Calculated properties

When Zn6Cu6Sc [Immm] is calculated with r2SCAN, the CIELAB lightness L* is 86, the redness (a*) is 2, the CIE 1976 b* coordinate is 13 and the CIELAB chroma is 13.

We ran r2SCAN on Ca3Si5 [Fdd2] and found that its CIELAB lightness L* is 72, its redness (a*) is 0.00, its CIE 1976 b* coordinate is 1 and its CIELAB chroma is 1.

When CrMnFe2 [Immm] is calculated with r2SCAN, the CIELAB lightness L* is 81, the redness (a*) is -1, the CIE 1976 b* coordinate is 5 and the CIELAB chroma is 5.

When Ru2Y [Fd-3m] is calculated with r2SCAN, the CIELAB lightness L* is 88, the redness (a*) is 1, the CIE 1976 b* coordinate is 1 and the CIELAB chroma is 2.

We ran r2SCAN on IrRh3La2Si4 [P-4m2] and found that its CIELAB lightness L* is 73, its redness (a*) is 4, its CIE 1976 b* coordinate is 2 and its CIELAB chroma is 5.

We ran r2SCAN on Zn16PdCa2 [R3m] and found that its CIELAB lightness L* is 85, its redness (a*) is 1, its CIE 1976 b* coordinate is 0.00 and its CIELAB chroma is 1.

We ran r2SCAN on PtTaSi [Pnma] and found that its CIELAB lightness L* is 74, its redness (a*) is 3, its CIE 1976 b* coordinate is 0.00 and its CIELAB chroma is 3.

When SrY3Pt8 [P3m1] is calculated with r2SCAN, the CIELAB lightness L* is 78, the redness (a*) is 1, the CIE 1976 b* coordinate is 0.00 and the CIELAB chroma is 1.

When SnAg2Y [Pmmn] is calculated with r2SCAN, the CIELAB lightness L* is 78, the redness (a*) is 1, the CIE 1976 b* coordinate is 3 and the CIELAB chroma is 3.

We ran r2SCAN on Mg16ZnAl12 [I-43m] and found that its CIELAB lightness L* is 94, its redness (a*) is -1, its CIE 1976 b* coordinate is 0.00 and its CIELAB chroma is 1.

We ran r2SCAN on Zn4Sr3 [Cmcm] and found that its CIELAB lightness L* is 81, its redness (a*) is 4, its CIE 1976 b* coordinate is 0.00 and its CIELAB chroma is 4.

We ran r2SCAN on Pd7Au3Zn2 [Fmmm] and found that its CIELAB lightness L* is 81, its redness (a*) is 1, its CIE 1976 b* coordinate is 5 and its CIELAB chroma is 5.

When Nb3IrN [Cmcm] is calculated with r2SCAN, the CIELAB lightness L* is 80, the redness (a*) is 1, the CIE 1976 b* coordinate is 2 and the CIELAB chroma is 2.

When Pd2ScLa [P4/mmm] is calculated with r2SCAN, the CIELAB lightness L* is 77, the redness (a*) is 1, the CIE 1976 b* coordinate is 5 and the CIELAB chroma is 5.

When Sr2AlGe3 [Fmmm] is calculated with r2SCAN, the CIELAB lightness L* is 71, the redness (a*) is 0.00, the CIE 1976 b* coordinate is -4 and the CIELAB chroma is 4.

We ran r2SCAN on SnGa5Sr2 [Cmcm] and found that its CIELAB lightness L* is 80, its redness (a*) is -1, its CIE 1976 b* coordinate is -3 and its CIELAB chroma is 3.

When α-Al2BaGe2 is calculated with r2SCAN, the CIELAB lightness L* is 79, the redness (a*) is -1, the CIE 1976 b* coordinate is -2 and the CIELAB chroma is 2.

We ran r2SCAN on Ru5Hf2B2As [P4/mbm] and found that its CIELAB lightness L* is 76, its redness (a*) is 0.00, its CIE 1976 b* coordinate is 0.00 and its CIELAB chroma is 0.00.

When Cu5La4Sb8 [P4mm] is calculated with r2SCAN, the CIELAB lightness L* is 76, the redness (a*) is 1, the CIE 1976 b* coordinate is -1 and the CIELAB chroma is 1.

When Al4RuSr [Pmma] is calculated with r2SCAN, the CIELAB lightness L* is 75, the redness (a*) is -2, the CIE 1976 b* coordinate is -1 and the CIELAB chroma is 2.

We ran r2SCAN on PbO2 [Pnma] and found that its CIELAB lightness L* is 54, its redness (a*) is 0.00, its CIE 1976 b* coordinate is -1 and its CIELAB chroma is 1.

We ran r2SCAN on InSrBa [Pnma] and found that its CIELAB lightness L* is 77, its redness (a*) is 0.00, its CIE 1976 b* coordinate is 12 and its CIELAB chroma is 12.

We ran r2SCAN on Sn4Zn3MgBa2 [P-4m2] and found that its CIELAB lightness L* is 78, its redness (a*) is -1, its CIE 1976 b* coordinate is -5 and its CIELAB chroma is 5.

We ran r2SCAN on SnLa12Si6 [Im-3] and found that its CIELAB lightness L* is 79, its redness (a*) is -2, its CIE 1976 b* coordinate is 6 and its CIELAB chroma is 6.